a-SiCN:H with 39 at.% H (modeled as Si₃₆N₂₂C₂₈H₅₄), reaction Si-N + HF → Si-F + H-N of one molecule with one Si-N bond, at one representative 1.72 Å Si–N bond, attacked Si coordinated by 3 N and 1 C, leaving N by 1 H and 2 Si at 118° and 128° to that bond by r2SCAN+rVV10 (remark: not checked against measurements; the glass is a bond-switching model) => energy of the pre-reaction complex relative to the gas-phase molecule and the bare glass -0.40 eV
organosilicate glass (SiCOH) with two methyl groups to three Si (modelled as Si27C18O45H54), reaction Si-O + HCl → Si-Cl + H-O of one molecule with one Si-O bond, at one 1.62 Å bond picked as typical, with the attacked Si bonded to 4 O, and the leaving O to 2 Si at an angle of 139° to the bond by r2SCAN on r2SCAN+rVV10 geometries (remark: not checked against measurements; the glass is a bond-switching model) => energy of the pre-reaction complex relative to the gas-phase molecule and the bare glass -0.19 eV